Calculated properties

| Crystal | Case | Method | Remark | Core-level C 1s binding energy (from the vacuum level of the adsorbate-free surface, calibrated to one measured line) [eV] |
|---|---|---|---|---|
| α-cristobalite SiO2(101) with 4.9 single silanols per nm² | C atom (in C6H17HfN2O2; bonded to 3 H and C; one of 2 alike) of the adsorbed product of the step O-Hf(NEtMe)3* + H2O2 → O-Hf(NEtMe)2(OOH)* + HNEtMe (earlier: Hf(NEtMe)4 binds at O-H and loses NEtMe as HNEtMe), coverage 0.61 per nm² | PBEsol ΔSCF on r²SCAN+rVV10 geometries | its lab check passed, but had no case like this; the product may have lower forms | 289.73 |